{"formula": "CsRb₄Br₅", "sg": "Immm, No. 71", "case": "substitutional Ba impurity at the Rb site (site 2 of 2), 1 of 12 replaced", "xc": "DFT (PBEsol)", "substitution energy E_sub [eV]": 0.5}
{"formula": "AuCu₂Zn", "sg": "I4/mmm, No. 139", "case": "(100)-oriented surface, 7.5 Å thick film", "xc": "rMS-RPBEl", "remark": "doubtful: it includes the strain energy of another functional's geometry", "surface energy γ [J m-2]": 1.3}
{"formula": "CrMn₂Ga", "sg": "P4/mmm, No. 123", "case": "(110)-oriented surface, 4.0 Å thick film", "xc": "r2SCAN meta-GGA", "mean nearest-neighbour (NN) spacing [Å]": 2.713, "vertical distance between the film's topmost and bottommost nuclei [Å]": 3.156, "shortest interatomic distance d_min [Å]": 2.680}
{"formula": "Pt3GeBi5", "sg": "P31m", "case": "(10-10) surface, 11.4 Å film", "xc": "DFT (PBEsol)", "surface energy γ [J m-2]": 0.8}
{"formula": "Ga₃AlSeTe₅", "sg": "Cm, No. 8", "case": "(010)-oriented surface, 8.3 Å thick film", "xc": "HSE06 hybrid DFT", "surface energy γ [J m-2]": 0.3}
{"formula": "RbCaBrI₂", "sg": "P2₁/m, No. 11", "case": "substitutional Te impurity at the Br site, 1 of 6 replaced", "xc": "DFT-LDA", "net μ_spin per cell [μB]": 1, "maximum local spin moment [μB]": 0.808}
{"formula": "MgSc3Pt2", "sg": "Pmc21", "xc": "optB88-vdW", "electronic density of states near the Fermi level (within about 0.4 eV) [states/eV per atom]": 0.861}
{"formula": "ZrCu₂Sn", "sg": "P6₃/mmc, No. 194", "case": "(101̄0)-oriented surface, 3.7 Å thick film", "xc": "r2SCAN+SOC", "remark": "doubtful: it includes the strain energy of another functional's geometry", "surface energy γ [J m-2]": 1.8}
{"formula": "Ba₄N₂FBr", "sg": "R3̄m, No. 166", "case": "substitutional As impurity at the N site, 1 of 8 replaced", "xc": "vdW-DF2", "remark": "doubtful: it includes the strain energy of another functional's geometry", "substitution energy E_sub [eV]": -0.1}
{"formula": "SrCoO2Br", "sg": "Cmcm", "xc": "DFT (PBEsol)", "electronic density of states near the Fermi level (within about 0.4 eV) [states/eV per atom]": 0.475, "spin polarization near E_F [%]": -97.70, "maximum local spin moment [μB]": 1.559}
{"formula": "Na₄FeO₃", "sg": "Cc, No. 9", "xc": "GW (G0W0@r2SCAN)", "calculated largest energy gap near the Fermi level [eV]": 1.341, "calculated gap between the highest occupied and lowest unoccupied levels [eV]": 1.341}
{"formula": "Ag2GeO3", "sg": "Cmc21", "case": "(100) surface, 9.7 Å film", "xc": "HSE06 hybrid DFT", "calculated smallest direct gap [eV]": 2.143}
{"formula": "Y₅RuCu₄", "case": "film with its surfaces parallel to the (110) planes, ~7 Å thick", "xc": "DFT (PBEsol)", "electronic density of states near the Fermi level (within about 0.2 eV) [states/eV per atom]": 0.841}
{"formula": "In₂Ga₂PAs₃", "sg": "Pm, No. 6", "xc": "SOGGA", "calculated gap between the highest occupied and lowest unoccupied levels [eV]": 0.162}
{"formula": "cadmium cyanamide", "sg": "R3̄m, No. 166", "case": "substitutional Ga impurity at the Cd site, dopant: Ga, 25%", "xc": "r2SCAN meta-GGA", "unit cell dimension a [Å]": 3.486, "unit-cell edge length c [Å]": 14.47, "average distance from the dopant site to its 6 nearest neighbors [Å]": 2.253, "ΔV_atom/V_atom [%]": -3.995}
{"formula": "Ta₂NbW₃C₆", "sg": "Cm, No. 8", "case": "substitutional Hf impurity at the W site (site 2 of 3), 1 of 6 replaced", "xc": "rSCAN", "electronic density of states near the Fermi level (within about 0.4 eV) [states/eV per atom]": 0.517}
{"formula": "Nb₅Ge", "sg": "Cmmm, No. 65", "case": "(010)-oriented surface, 20.3 Å thick film", "xc": "vdW-DF", "work function [eV]": 4.2}
{"formula": "Mg₃Ag₂Ga₄Al₂", "sg": "P3̄m1, No. 164", "xc": "DFT (PBEsol)", "cell volume per atom [Å³ per atom]": 19}
{"formula": "Ba₃BiO", "sg": "R3̄m, No. 166", "xc": "r2SCAN meta-GGA", "cell volume per atom [Å³ per atom]": 32}
{"formula": "As2Te5", "sg": "C2/m", "case": "neutral As vacancy, 35-atom cell", "xc": "r2SCAN+D3(BJ)", "electronic density of states near the Fermi level (within about 0.4 eV) [states/eV per atom]": 0.312}
{"formula": "NaLuO₂", "sg": "R3̄m, No. 166", "case": "(112̄0)-oriented surface, 9.9 Å thick film", "xc": "MACE-MPA-0 (machine-learned potential)", "surface energy γ [J m-2]": 1.4}
{"formula": "Mg₄ZnSe₅", "sg": "R3m, No. 160", "case": "(112̄0)-oriented surface, 4.1 Å thick film", "xc": "HSE06 hybrid DFT", "mean nearest-neighbour (NN) spacing [Å]": 2.455, "vertical distance between the film's topmost and bottommost nuclei [Å]": 2.626, "shortest interatomic distance d_min [Å]": 2.370}
{"formula": "Ca₅Pd₄Au", "sg": "P4/mmm, No. 123", "xc": "PET-OMAD-S (machine-learned potential)", "remark": "without LO-TO splitting", "highest Γ-point phonon frequency [1/cm]": 232}
{"formula": "Cr₄AlB₆ MAB phase", "case": "substitutional In impurity at the Al site, 1 of 4 replaced", "xc": "r2SCAN meta-GGA", "electronic density of states near the Fermi level (within about 0.4 eV) [states/eV per atom]": 0.467}
{"formula": "Sc2Pd2Ge", "sg": "C2/c", "case": "Au substituting for Pd, 1 in 12", "xc": "HSE06 hybrid DFT", "substitution energy E_sub [eV]": 0.6}
{"formula": "Au₅In₆Sb₄", "sg": "P1, No. 1", "case": "neutral vacancy on the Au sublattice (site 4 of 5), 30-site supercell, all Δμ = 0 relative to the elemental phases", "xc": "r2SCAN meta-GGA", "formation enthalpy [eV]": 0.7}
{"formula": "Sn₂S₃Se", "sg": "C2, No. 5", "case": "substitutional Sb impurity at the S site (site 2 of 2), 1 of 18 replaced", "xc": "r2SCAN meta-GGA", "substitution energy E_sub [eV]": 1.4}
{"formula": "Cr₅S₈", "sg": "C2/m, No. 12", "case": "neutral vacancy on the Cr sublattice (site 3 of 3), simulation box of 26 atoms", "xc": "HSE06 hybrid DFT", "remark": "not the ground state; doubtful: the result may owe much to the strain of another method's geometry", "net μ_spin per cell [μB]": 22.04}
{"formula": "Gd₂CuPtAl₈Ge₄", "sg": "C2/m, No. 12", "xc": "MACE-MPA-0 (machine-learned potential)", "transverse acoustic velocity v_T in polycrystalline form [km s⁻¹]": 2.521, "θ_D from the mean sound velocity [K]": 311.5}
{"formula": "Y6ZnSe5", "sg": "C2/m", "case": "(010) surface, 18.2 Å film", "xc": "r2SCAN meta-GGA", "electronic density of states near the Fermi level (within about 0.2 eV) [states/eV per atom]": 0.364}
{"formula": "Ba₅LaO₆", "sg": "C2/m, No. 12", "case": "neutral vacancy on the O sublattice (site 2 of 2), 36-site supercell, all Δμ = 0 relative to the elemental phases", "xc": "HSE06 hybrid DFT", "remark": "doubtful: it includes the strain energy of another functional's geometry", "formation enthalpy [eV]": 6.3}
{"formula": "Mo2V2S3Se5", "sg": "Pm", "case": "Bi substituting for V (site 2 of 2), 1 in 4", "xc": "r2SCAN+D3(BJ)", "remark": "doubtful", "net μ_spin per cell [μB]": 2.316}